Calculated properties

[HSE] Mg4NiO5 (C2/m), (100) slab, 17.1 Å film: magnetization M = 0.20 Bohr magnetons per atom
[HSE] Au6NiPd (I4/mmm), (100) slab, 10.1 Å film (remark: doubtful): near-Fermi-level density of states (DOS, window half-width ≈ 0.2 eV) = 0.233 states/eV per atom
[PET-OMat-S (machine-learned potential)] Fe15Si (Pm-3m), neutral iron monovacancy (V_Fe) (site 4 of 4), 32-atom cell, Fe-rich: ΔEf = 1.97 eV
[HSE] C2Hf2NZr (P-3m1), (11-20) slab, 4.9 Å film: computed Eg = 0.00 eV
[GGA-PBEsol] Br5ClRb2Zr (I4mm), sulfur-on-chlorine substitution (S_Cl), 1 in 4 (remark: doubtful: the cell's symmetry or starting geometry may have kept it from a lower structure): computed widest DOS gap near the Fermi level EF = 2.215 eV, computed HOMO-LUMO gap = 0.000 eV
[DFT-LDA] AlSn2Ti5 (I4/mcm) (remark: doubtful: it includes the strain energy of another functional's geometry): heat of formation = -0.40 eV per atom
[r2SCAN+SOC] TaBi6O12 (R-3), neutral Bi interstitial, 38-atom cell, from the pure elements (remark: doubtful: it includes the strain energy of another functional's geometry): ΔEf = 1.53 eV
[GGA-PBEsol] In2Mg9Sn (P4/mmm), silver-on-magnesium substitution (Ag_Mg) (site 1 of 4), 1 in 36: substitution energy E_sub = 0.03 eV
[GGA-PBEsol] Y3Zn2Al7 (R-3m), neutral Al-on-Zn antisite, 48-atom cell, from the pure elements: ΔEf = 0.44 eV
[HISS] CuMo2Ru (P4mm), (110) slab, 9.0 Å film: computed Eg = 0.00 eV
[r²SCAN] TiTaRuCo (Pmmm), Mn substituting for Co, 1 in 8: cell length a = 3.071 angstrom, unit-cell parameter b = 4.343 angstrom, c lattice constant = 4.380 angstrom, avg. dopant–NN distance (8 neighbors) = 2.650 angstrom, per-atom volume change ΔV/V0 = -0.178 %
[r²SCAN] Ba3LaSn2O9 (P-3m1): near-Fermi-level density of states (DOS, window half-width ≈ 0.4 eV) = 0.690 states/eV per atom
[r²SCAN] Au2MgMn, (110)-oriented film, about 9 Å thick, with Cd for the outermost Mg (remark: doubtful): spin polarisation near the Fermi level = -18.03 %
[r²SCAN] CoCrMgS4 (Imma), niobium-on-chromium substitution (Nb_Cr), 1 in 4: total spin moment per cell = 11 Bohr magnetons, max. atomic spin moment ms = 2.915 Bohr magnetons
[GGA-PBEsol] Al2N8Si3Zn3 (Pm): near-Fermi-level density of states (DOS, window half-width ≈ 0.4 eV) = 0.126 states/eV per atom
[LDA (VWN)] Mo2TaW (Immm): near-Fermi-level density of states (DOS, window half-width ≈ 0.2 eV) = 0.430 states/eV per atom, average electron speed at the Fermi level = 7.571 10⁵ m/s
[LAK] zinc-blende CSn: atomic volume = 16.6 Å3/atom
[SevenNet-0+D3(BJ) (machine-learned potential)] Ca2AlCrF10 (P-1): atomic volume = 13.9 Å3/atom
[r²SCAN] C3Ca2 (Pnnm): CBM effective mass = 0.71 mₑ
[PET-OMat-S (machine-learned potential)] Ga5P3As2 (C2), (100) surface, 13.1 Å film: surface energy γ = 0.98 J/m2
[r²SCAN] V2GeO6 (C2/m), (100) surface, 20.6 Å film: surface energy γ = 0.49 J/m2
[HSE] ScInN2 (P3m1), (11-20) surface, 7.1 Å film: surface energy γ = 1.55 J/m2
[GGA-PBEsol] Ag2Cu (P3m1), Li substituting for Ag (site 6 of 6), 1 in 24: substitution energy E_sub = -0.50 eV
[r2SCAN-L] Cl6Cs2TiTl (Fm-3m): max. atomic spin moment ms = 0.879 Bohr magnetons
[r2SCAN+rVV10] CCrMoSi2Y2 (Cm), (010) slab, 3.7 Å film (remark: doubtful: it includes the strain energy of another functional's geometry): surface energy γ = 2.20 J/m2
[MS-PBEl] LiPd2 (Fd-3m), silver-on-lithium substitution (Ag_Li), 1 in 8 (remark: doubtful: it includes the strain energy of another functional's geometry): substitution energy E_sub = 0.94 eV
[rev-vdW-DF2] Cl2OOs (Immm), 2D form, 1 layer: near-Fermi-level density of states (DOS, window half-width ≈ 0.2 eV) = 0.222 states/eV per atom
[BEEF-vdW] Cu4Zn3 (R-3), aluminum-on-zinc substitution (Al_Zn), 1 in 12 (remark: doubtful: it includes the strain energy of another functional's geometry): substitution energy E_sub = -0.40 eV
[r²SCAN] Ag3GeSi2Y3 (P-62m): cell length a = 7.067 angstrom, c lattice constant = 4.214 angstrom, density ρ = 6.552 g/cm^3, mean nearest-neighbour distance = 2.772 angstrom, mean Ag–neighbor distance (12 nearest neighbors) = 3.061 angstrom
[r²SCAN] AsB3PSb (Cm): heat of formation = -0.03 eV per atom
[optB86b-vdW] B4HfY (P-3m1): near-Fermi-level density of states (DOS, window half-width ≈ 0.4 eV) = 0.228 states/eV per atom
[GGA-PBEsol] MoO8VW2 (Cmm2), (010) slab, 10.2 Å film: near-Fermi-level density of states (DOS, window half-width ≈ 0.2 eV) = 0.404 states/eV per atom, spin polarisation near the Fermi level = 6.80 %, max. atomic spin moment ms = 0.649 Bohr magnetons